First-principles data

Calculations on KYS2 (space group R-3m) with DFT-HSE06 yield a calculated smallest direct gap of 4.131 eV.